First-principles data

hexagonal IrRu3 (P63/mmc)
functional: DFT (r2SCAN)
volume: 13.7 Å³ per atom

monoclinic Na2H2ClF3 (Pm)
functional: DFT-PBEsol
bulk modulus: 14 GPa

wolframite-type scandium orthoniobate, [001] axis strained uniaxially by +1%
functional: DFT (r2SCAN)
lowest optical phonon at the zone centre (negative if imaginary): 137.9 cm⁻¹
mean electronic relative permittivity: 4.990
long-wavelength refractive index (mean over directions): 2.234

orthorhombic Ir5V3 (Amm2)
functional: DFT-PBEsol
lowest optical phonon at the zone centre (negative if imaginary): 98.08 cm⁻¹

TaSnSe2 (P-6m2)
functional: hybrid DFT (HSE06)
volume: 23.4 Å³ per atom

tetragonal MgKRbGeO4 (I-4)
functional: DFT (LDA)
elastic constant C44: 20.41 GPa
highest zone-centre vibration of the computed cell: 760.5 cm⁻¹
energy of mixing from K2MgGeO4 and Rb2MgGeO4 in the I-4 structure: 14.59 meV/atom
Poisson's ratio (Hill average): 0.356
longitudinal speed of sound in a polycrystal: 4.819 km/s
transverse speed of sound in a polycrystal: 2.280 km/s

monoclinic TaHfTiGe6 (P2), P = 3 GPa
functional: MACE-MPA-0 (machine-learned potential)
volume: 16.3 Å³ per atom

monoclinic AlIn2Sc2N5 (C2/m)
functional: PET-OMat-S (machine-learned potential)
remark: without LO-TO splitting
highest zone-center phonon: 607 cm⁻¹

orthorhombic Al3Co2Mn (Cmmm)
functional: hybrid DFT (HSE06)
remark: not the ground state
calculated band gap: 0.00 eV

stannite CdCu2SiTe4 (I-42m), (001) plane strained biaxially by +1.5%
functional: DFT-PBEsol
remark: without LO-TO splitting
highest zone-center phonon: 343 cm⁻¹

δ-WN (P-6m2), +1.5% shear strain between [0001] and [1-100]
functional: hybrid DFT (HSE06)
calculated band gap: 0.00 eV

tetragonal InPdIrSc (I-4m2)
functional: DFT-PBEsol
remark: without LO-TO splitting
highest zone-center phonon: 256 cm⁻¹

hexagonal MoN2 (molybdenum dinitride) (P-6m2), (0001) plane strained biaxially by -1%
functional: OFR2
calculated smallest direct gap: 1.232 eV

rhombohedral Ti2Y (R-3m)
functional: rSCAN
volume: 21.6 Å³ per atom

orthorhombic YInSc2N4 (Cmmm)
functional: DFT (r2SCAN)
volume: 12.6 Å³ per atom

hexagonal Zn6Nb2Sc (P6/mmm)
functional: DFT (r2SCAN)
volume: 15.7 Å³ per atom